Simulation summary

| compound | space group | system | functional | remark | result |
|---|---|---|---|---|---|
| aluminum nitride | - | magnesium–silicon complex (MgAl–SiAl), in its lowest form at each charge | HSE06 | not checked against measurements | lowest principal elastic dipole moment at charge 0 (positive sign: defect expands the lattice) 0.5 eV; second-largest principal component of the elastic dipole tensor for charge state 0 (positive if the defect expands the lattice) 1.1 eV; largest eigenvalue of the defect force-dipole tensor at charge 0 (positive when the defect expands the lattice) 2.6 eV |
| IGZO | P2/m | hafnium–vacancy complex (HfIn–VIn), with its cations ordered, in its lowest form at each charge | HSE06 | not checked against measurements | minimum eigenvalue of the elastic dipole tensor P(q = -2), electron chemical potential at the VBM (positive for a defect that expands the host) -1.8 eV; intermediate principal double-force moment of the defect (elastic dipole, positive = expansive), charge -2, Fermi level at the top of the valence band 0.6 eV; largest principal value of the elastic dipole tensor in charge state -2 with the Fermi level at the VBM (positive for lattice expansion) 0.9 eV |
| HfZrO4 | Pc | Si on Hf's site, an ordered alloy, in its lowest form at each charge | DD-r²SCAN | not checked against measurements | lowest principal elastic dipole moment at charge 0 (positive sign: defect expands the lattice) 4.4 eV; second-largest principal component of the elastic dipole tensor for charge state 0 (positive if the defect expands the lattice) 10.6 eV; largest eigenvalue of the defect force-dipole tensor at charge 0 (positive when the defect expands the lattice) 12.5 eV |
| molybdenum | - | zinc–vacancy complex (ZnMo–VMo), in the lowest form on its migration path | RPBE | the same calculation in PBEsol missed its lab check | lowest eigenvalue of the elastic dipole tensor (positive for lattice expansion) -11.9 eV; intermediate eigenvalue of the elastic dipole tensor (positive for lattice expansion) -9.8 eV; largest principal value of the elastic dipole tensor (positive for lattice expansion) -9.8 eV |
| alpha-quartz silica | - | carbon interstitial defect (C_i), in its lowest form at each charge | DD-r²SCAN | not checked against measurements | lowest principal elastic dipole moment at charge 0 (positive sign: defect expands the lattice) 0.5 eV; second-largest principal component of the elastic dipole tensor for charge state 0 (positive if the defect expands the lattice) 4.5 eV; largest eigenvalue of the defect force-dipole tensor at charge 0 (positive when the defect expands the lattice) 7.9 eV |
| alpha-alumina | - | carbon at the oxygen position (CO), in its lowest form at each charge | HSE06 | the supercell may bias an open shell's anisotropy; not checked against measurements | lowest principal elastic dipole moment at charge 0 (positive sign: defect expands the lattice) 4.3 eV; second-largest principal component of the elastic dipole tensor for charge state 0 (positive if the defect expands the lattice) 4.7 eV; largest eigenvalue of the defect force-dipole tensor at charge 0 (positive when the defect expands the lattice) 16.7 eV |
| monoclinic zirconia | P2_1/c | fluorine–vacancy complex (FO–VO), in the lowest form on its migration path | PBEsol | the pair may not be bound; a rival form or path lies close; not checked against measurements | minimum eigenvalue of the elastic dipole tensor P(q = +3), electron chemical potential at the VBM (positive for a defect that expands the host) -8.9 eV; intermediate principal double-force moment of the defect (elastic dipole, positive = expansive), charge +3, Fermi level at the top of the valence band 1.8 eV; largest principal value of the elastic dipole tensor in charge state +3 with the Fermi level at the VBM (positive for lattice expansion) 7.8 eV |
| monoclinic HfO2 | P21/c | interstitial Co, in its lowest form at each charge | DD-r²SCAN | the supercell may bias an open shell's anisotropy; not checked against measurements | minimum eigenvalue of the elastic dipole tensor P(q = +1), electron chemical potential at the VBM (positive for a defect that expands the host) 0.9 eV; intermediate principal double-force moment of the defect (elastic dipole, positive = expansive), charge +1, Fermi level at the top of the valence band 8.2 eV; largest principal value of the elastic dipole tensor in charge state +1 with the Fermi level at the VBM (positive for lattice expansion) 12.8 eV |
| gallium nitride | - | silver at the gallium position (AgGa), in its lowest form at each charge | HSE06 | not checked against measurements | minimum eigenvalue of the elastic dipole tensor P(q = -1), electron chemical potential at the VBM (positive for a defect that expands the host) 7.8 eV; intermediate principal double-force moment of the defect (elastic dipole, positive = expansive), charge -1, Fermi level at the top of the valence band 11.0 eV; largest principal value of the elastic dipole tensor in charge state -1 with the Fermi level at the VBM (positive for lattice expansion) 11.0 eV |
| β-Ga2O3 | C2/m | Mg on Ga's site, in its lowest form at each charge | DD-r²SCAN | the supercell may bias an open shell's anisotropy; not checked against measurements | lowest principal elastic dipole moment at charge 0 (positive sign: defect expands the lattice) 3.3 eV; second-largest principal component of the elastic dipole tensor for charge state 0 (positive if the defect expands the lattice) 5.4 eV; largest eigenvalue of the defect force-dipole tensor at charge 0 (positive when the defect expands the lattice) 6.5 eV |
| cubic Sc2O3 | Ia-3 | interstitial F, in the lowest form on its migration path | HSE06 | not checked against measurements | minimum eigenvalue of the elastic dipole tensor P(q = -1), electron chemical potential at the VBM (positive for a defect that expands the host) 5.3 eV; intermediate principal double-force moment of the defect (elastic dipole, positive = expansive), charge -1, Fermi level at the top of the valence band 8.9 eV; largest principal value of the elastic dipole tensor in charge state -1 with the Fermi level at the VBM (positive for lattice expansion) 8.9 eV |
| 4H-SiC | P63mc | interstitial F next to interstitial O, in its lowest form at each charge | DD-r²SCAN | not checked against measurements | minimum eigenvalue of the elastic dipole tensor P(q = +1), electron chemical potential at the VBM (positive for a defect that expands the host) 15.9 eV; intermediate principal double-force moment of the defect (elastic dipole, positive = expansive), charge +1, Fermi level at the top of the valence band 19.9 eV; largest principal value of the elastic dipole tensor in charge state +1 with the Fermi level at the VBM (positive for lattice expansion) 36.5 eV |
| diamond cubic Si | Fd-3m | As on Si's site next to interstitial C, in its lowest form at each charge | HSE06 | - | minimum eigenvalue of the elastic dipole tensor P(q = +1), electron chemical potential at the VBM (positive for a defect that expands the host) -4.0 eV; intermediate principal double-force moment of the defect (elastic dipole, positive = expansive), charge +1, Fermi level at the top of the valence band 5.7 eV; largest principal value of the elastic dipole tensor in charge state +1 with the Fermi level at the VBM (positive for lattice expansion) 16.5 eV |
| hexagonal lanthanum oxide | - | chromium at the lanthanum position (CrLa), in its lowest form at each charge | DD-r²SCAN | the supercell may bias an open shell's anisotropy; not checked against measurements | minimum eigenvalue of the elastic dipole tensor P(q = -1), electron chemical potential at the VBM (positive for a defect that expands the host) -6.8 eV; intermediate principal double-force moment of the defect (elastic dipole, positive = expansive), charge -1, Fermi level at the top of the valence band 1.4 eV; largest principal value of the elastic dipole tensor in charge state -1 with the Fermi level at the VBM (positive for lattice expansion) 2.2 eV |
| rutile germanium dioxide | P4_2/mnm | fluorine interstitial defect (F_i), in the lowest form on its migration path | PBEsol | a rival form or path lies close; not checked against measurements | minimum eigenvalue of the elastic dipole tensor P(q = -1), electron chemical potential at the VBM (positive for a defect that expands the host) 6.0 eV; intermediate principal double-force moment of the defect (elastic dipole, positive = expansive), charge -1, Fermi level at the top of the valence band 9.6 eV; largest principal value of the elastic dipole tensor in charge state -1 with the Fermi level at the VBM (positive for lattice expansion) 13.0 eV |
| anatase titanium dioxide | I4_1/amd | aluminum–vacancy complex (AlTi–VO), in its lowest form at each charge | r2SCAN | not checked against measurements | minimum eigenvalue of the elastic dipole tensor P(q = +1), electron chemical potential at the VBM (positive for a defect that expands the host) -2.7 eV; intermediate principal double-force moment of the defect (elastic dipole, positive = expansive), charge +1, Fermi level at the top of the valence band 4.8 eV; largest principal value of the elastic dipole tensor in charge state +1 with the Fermi level at the VBM (positive for lattice expansion) 8.5 eV |